r2SCAN predicts that ThPd in Pnma, no. 62 (+1% (001) biaxial strain) has a longest Th bond length in the first coordination shell of 3.166 angstrom and a strain perpendicular to the (001) plane of -1.527 %.